L12 ScPt₃ (110) (Pm3̄m, No. 221), terminated by half a plane of Pt, with ScPt beneath by r²SCAN -> outer atoms move out from slab middle (Pt) -0.16 Å
O2 Te1 (100) (P1̄, No. 2), TeO-terminated, with O beneath by r2SCAN+rVV10 -> outer atoms move out from slab middle (Te) -0.08 Å, outer atoms move out from slab middle (O) 0.20 Å
orthorhombic La₂TiO₅ (001), O-terminated, with La beneath by r²SCAN -> outer atoms move out from slab middle (O) -0.03 Å
Ba2V2Te2O11 (P21/m), (100) surface, ending in O (out of VO) over O, V (out of VO) and O by r²SCAN -> outer atoms move out from slab middle (O) -0.21 Å